cubic GaInCa6O2 (Fm-3m, #225) was studied in HSE06, where its bulk elastic modulus equals 53 GPa. GaNbO4 (I-4) was studied in r²SCAN, where its bulk elastic modulus equals 29 GPa. Within MACE-MPA-0 (machine-learned potential), tetragonal SnGdN (P4/nmm, #129) is found to have a bulk elastic modulus of 31 GPa. trigonal Ni2HfP2 (P-3m1, #164) was studied in MACE-MPA-0 (machine-learned potential), where its bulk elastic modulus equals 157 GPa. hexagonal Al3AuCa3Ge2 (P-62m, #189) was studied in PBEsol, where its bulk elastic modulus equals 69 GPa. Within PET-OMAD-S (machine-learned potential), orthorhombic AlZnTi (Immm, #71) is found to have a bulk elastic modulus of 109 GPa. Within r²SCAN, Cd4SSe2Te (P4mm) is found to have a bulk elastic modulus of 54 GPa. orthorhombic MoNbTa4 (Amm2, #38) was studied in PBEsol, where its bulk elastic modulus equals 214 GPa. orthorhombic Pt2Ir2Ba4C3N (Fmmm, #69) was studied in PBEsol, where its bulk elastic modulus equals 100 GPa. K2GaF5 (P4/mmm) was studied in HSE06, where its bulk elastic modulus equals 25 GPa. Within PBEsol, AlTaO4 (F-43m) is found to have a bulk elastic modulus of 99 GPa. cubic SnGaAu (F-43m, #216) was studied in r²SCAN, where its bulk elastic modulus equals 79 GPa.